rhombohedral yttrium scandium indium nitride Y₃Sc₂In₂N₇ [R3m, No. 160], La atom occupying an Y lattice site (site 1 of 3), 1-in-9 replacement / DFT (LDA) (remark: doubtful: it includes the strain energy of another functional's geometry) / substitutional energy 1.85 eV
triclinic Sc₆SbAs₃S₂ [P1̄, No. 2], W atom occupying a Sc lattice site (next to 3 As, 2 S and 1 Sb), 1-in-18 replacement / BEEF-vdW (remark: doubtful: it includes the strain energy of another functional's geometry) / substitutional energy 4.45 eV
CaPt4Al6 [P-6m2], Hg substituting for Al (5-fold site), 1 in 18 / DFT-HSE06 / substitutional energy 1.80 eV
TaNbAsP [Cc], Ge substituting for As (site 1 of 2), 1 in 8 / PET-MAD-S 1.6 (machine-learned potential) / substitutional energy 0.71 eV
trigonal YScPt intermetallic [P31m, No. 157], Ti atom occupying an Y lattice site, 1-in-9 replacement / DFT-r2SCAN / substitutional energy 1.20 eV
rhombohedral Sn₃GeSi₂N₈ [R3m, No. 160], C atom occupying a N lattice site (next to 2 Si and 2 Sn), 1-in-16 replacement / DFT-HSE06 / substitutional energy 3.27 eV
hexagonal Hf₅In₃ intermetallic [P6₃/mcm, No. 193], Ta atom occupying a Hf lattice site (8-fold site), 1-in-20 replacement / PET-OMAD-S (machine-learned potential) / substitutional energy 0.44 eV
orthorhombic Cd₂GeAs₄ [Pnma, No. 62], Na atom occupying a Cd lattice site, 1-in-8 replacement / PET-OMAD-S (machine-learned potential) / substitutional energy -0.23 eV
tetragonal titanium oxide Ti₄O₅ [I4/m, No. 87], H atom occupying an O lattice site (4-fold site), 1-in-20 replacement / DFT-HSE06 / substitutional energy 5.52 eV
trigonal Pd₂Ag₇ intermetallic [P3̄1m, No. 162], Mg atom occupying an Ag lattice site (next to 10 Ag and 2 Pd), 1-in-21 replacement / DFT-r2SCAN / substitutional energy -0.57 eV
hexagonal YCu₂Al₃ intermetallic [P6/mmm, No. 191], Hg atom occupying an Al lattice site, 1-in-18 replacement / DFT-HSE06 / substitutional energy 0.36 eV
rhombohedral scandium indium gallium nitride Sc₃InGaN₅ [R3m, No. 160], Sn atom occupying an In lattice site, 1-in-4 replacement / DFT-PBEsol / substitutional energy 0.06 eV